First-principles data

Compound	System	Functional	Remark	Cu-C distance in the transition state (breaking bond) [Å]	Magnitude of the transition state's imaginary frequency (rigid slab) [cm-1]	Net Bader charge on the adsorbate in the transition state [e]	Zero-point correction to the forward barrier [eV]
reaction Cu(P(CH3)3)(Cp)* → Cu(P(CH3)3)* + (Cp)* on Al-terminated θ-CuAl2(001) precovered with 3.3 (Cp) per nm²	slab cell with a surface area of 1.83 nm²	rev-vdW-DF2	the barrier may be far too high, as the path may not begin at the reactant's lowest pose; the surface itself rearranges; the layer rearranges into a higher form than its reference, and a lower one may exist; the search may have missed a lower arrangement of the layer	2.72	42	-0.77	0.01